{"formula": "Rb2Al2Sb2O7", "sg": "P-3m1, #164", "xc": "r2SCAN", "E_hull [meV per atom]": 0.0, "cohesive energy [eV atom⁻¹]": 4.92, "theoretical density [g cm⁻³]": 4.10, "SOC-corrected formation energy [eV atom⁻¹]": -2.329}
{"formula": "LiLa2VO6", "sg": "P-1, #2", "xc": "r2SCAN", "max. polar LO freq. [1/cm]": 947}
{"formula": "GeVO4", "sg": "Cmmm, #65", "xc": "r2SCAN+U", "average on-site force constant of Ge [N/m]": 382, "average on-site force constant of V [N/m]": 359, "average on-site force constant of O [N/m]": 263}
{"formula": "ordered In0.875Al0.125As", "sg": "F-43m, #216", "case": "Al 2p core level, reference: aluminium, in space group 225", "xc": "r2SCAN", "core-level binding energy referenced to the VBM [eV]": 73.16, "core-electron binding energy shift (ΔCEBE) [eV]": 0.46, "core-level binding energy shift due to initial-state effects [eV]": -0.07, "final-state part of the XPS binding energy shift [eV]": 0.53}
{"formula": "schafarzikite-type NiSb2O4", "xc": "r2SCAN+U and HSE06", "vibrational frequency with the highest IR intensity [1/cm]": 577, "integrated IR intensity (strongest peak) [km/mol]": 1371, "sum of IR intensities [km/mol]": 4845, "max. polar LO freq. [1/cm]": 720}
{"formula": "AgGaSiSe4", "sg": "I-4", "xc": "r2SCAN and r2SCAN+rVV10", "remark": "signs depend on the cell's orientation", "lattice contribution to the linear electro-optic coefficient r41 [pm/V]": -1.17, "lattice contribution to the linear electro-optic coefficient r63 [pm/V]": -0.45, "lattice contribution to the linear electro-optic coefficient r13 [pm/V]": 0.06, "lattice contribution to the linear electro-optic coefficient r51 [pm/V]": -0.09}
{"formula": "LiNbO3-type MnSnO3", "case": "temperature: 300 K", "xc": "r2SCAN+U", "frequency at 50% cumulative lattice thermal conductivity for 100 nm grains [1/cm]": 94, "frequency at 90% cumulative lattice thermal conductivity for 100 nm grains [1/cm]": 232}
{"formula": "W3MoSe8", "sg": "P-6m2", "xc": "r2SCAN+rVV10", "remark": "without LO-TO splitting", "ω_max(Γ) [1/cm]": 355}
{"formula": "rhombohedral WS2", "experimental value": "WS2 (P63/mmc): bulk modulus = 61 GPa", "xc": "r2SCAN+rVV10", "slope of ω(P) for the highest-energy phonon [cm-1/GPa]": 1.8, "Grüneisen parameter of the highest-frequency mode": 0.16, "minimum phonon Gruneisen parameter with a low-frequency cutoff of 50 cm-1": 0.16, "bulk modulus [GPa]": 39}
{"formula": "Y5Mo2O12", "sg": "C2, #5", "xc": "r2SCAN+U", "percent expansion of the a axis for 1% volume expansion": 0.29, "percentage b-axis strain at 1% volumetric strain": 0.40, "Δc/c (%) per 1% ΔV/V": 0.30}
{"formula": "CuGeF6", "sg": "P-1, #2", "xc": "r2SCAN and HSE06", "ε_inf": 2.23, "ε_ion": 3.20, "index of refraction": 1.49, "birefringence δ": 0.043, "normal-incidence reflectivity from ε_∞": 0.039, "α_e [Å³ per formula unit]": 6.48}
{"formula": "VO(SeO3)·H2O", "sg": "P-1, #2", "xc": "HSE06", "ε_inf": 3.38, "index of refraction": 1.84, "birefringence δ": 0.170, "normal-incidence reflectivity from ε_∞": 0.087, "α_e [Å³ per formula unit]": 10.2}
{"formula": "Ba2FeScO6", "sg": "Fm-3m, #225", "case": "temperature: 300 K", "xc": "r2SCAN+U", "median mean free path of heat-carrying phonons [nm]": 59, "median speed of heat-carrying phonons [km s⁻¹]": 3.4, "median relaxation time τ of the heat carriers [ps]": 14}
{"formula": "Sn2P2Se6", "sg": "Pc, #7", "xc": "r2SCAN+rVV10 and r2SCAN", "electron Fröhlich coupling constant": 1.80, "electron polaron binding energy [meV]": 28, "conduction-band polaron mass [m0]": 0.87, "hole Fröhlich coupling constant": 2.06, "hole polaron stabilization energy [meV]": 32, "hole polaron effective mass [m0]": 1.2}
{"formula": "CuCd2InS4", "sg": "I-42m", "xc": "HSE06 + SOC", "S_a (undoped, 900 K) [μV K⁻¹]": -569, "Seebeck tensor component S_cc at 900 K without doping [μV K⁻¹]": -572}
{"formula": "PdPt2Sn4", "sg": "R-3m, #166", "xc": "PBEsol + SOC", "unscreened plasma frequency [eV]": 5.8, "Fermi velocity v_F (rms) [×10⁶ m/s]": 0.92, "D(E_F) including both spins [per eV per atom]": 0.32, "λ": 0.37, "transport electron-phonon coupling constant": 0.36, "phonon energy ħω where cumulative λ_tr(ω) reaches λ_tr/2 [meV]": 8.6}
{"formula": "monazite-type YPO4", "experimental value": "YPO4 (I41/amd): refractive index = 1.72; YPO4 (xenotime, I41/amd): size of the birefringence = 0.096", "xc": "HSE06", "ε_inf": 3.15, "index of refraction": 1.78, "birefringence δ": 0.054, "normal-incidence reflectivity from ε_∞": 0.078, "α_e [Å³ per formula unit]": 6.79}
{"formula": "FeCrIrO6", "sg": "P-31c", "xc": "r2SCAN+U", "remark": "without LO-TO splitting", "ω_max(Γ) [1/cm]": 702}
{"formula": "Sr2Bi2Te5", "sg": "P-3m1, #164", "case": "temperature: 300 K", "xc": "r2SCAN+rVV10", "lattice thermal conductivity along the a axis [W m⁻¹ K⁻¹]": 2.1, "lattice thermal conductivity along the b axis [W m⁻¹ K⁻¹]": 2.1, "lattice thermal conductivity along the c axis [W m⁻¹ K⁻¹]": 0.80}
{"formula": "Ba3CaGe2O6", "sg": "P-3m1, #164", "case": "electrons", "xc": "HSE06 + SOC", "thermopower at 300 K for a doping level of 1e+18 cm⁻³ [μV K⁻¹]": -597, "thermopower at 300 K for a doping level of 1e+19 cm⁻³ [μV K⁻¹]": -400, "thermopower at 300 K for a doping level of 1e+20 cm⁻³ [μV K⁻¹]": -218, "thermopower at 300 K for a doping level of 1e+21 cm⁻³ [μV K⁻¹]": -81}
{"formula": "Cu2ZnSiSe2S2", "sg": "C2, #5", "xc": "r2SCAN", "max. polar LO freq. [1/cm]": 502}
{"formula": "FeOSe", "sg": "P2_1/c, #14", "xc": "r2SCAN", "formation enthalpy [eV atom⁻¹]": -0.6}
{"formula": "hexagonal perovskite Ba5Nb4O15", "xc": "r2SCAN", "one-dimensional root-mean-square displacement of oxygen at 0 K [pm]": 6.0, "one-dimensional root-mean-square displacement of oxygen at 300 K [pm]": 9.1, "one-dimensional root-mean-square displacement of niobium at 0 K [pm]": 3.2, "one-dimensional root-mean-square displacement of niobium at 300 K [pm]": 6.1, "one-dimensional root-mean-square displacement of barium at 0 K [pm]": 3.6, "one-dimensional root-mean-square displacement of barium at 300 K [pm]": 8.2}
{"formula": "Sr3In11", "sg": "Immm, #71", "xc": "r2SCAN", "remark": "without LO-TO splitting", "ω_max(Γ) [1/cm]": 157}